{"formula": "gaseous RuH(hfac)(CO)2", "case": "name: dicarbonyl(hexafluoroacetylacetonato)hydridoruthenium", "xc": "ωB97M-V//ωB97X-D3(BJ)", "remark": "not checked against measurements", "first vertical ionization energy [eV]": 9.43, "adiabatic ionization energy [eV]": 8.94, "vertical first electron affinity [eV]": 1.36, "adiabatic electron affinity [eV]": 1.83, "VDE (anion) [eV]": 2.25}